Calculated properties

LDA gives LiSr3IrO6 (R-3c) a density of states within about 0.4 eV of the Fermi level of 0.461 states/eV per atom, a spin polarisation near the Fermi level of -28.64 % and a largest spin moment on one atom of 1.025 μB.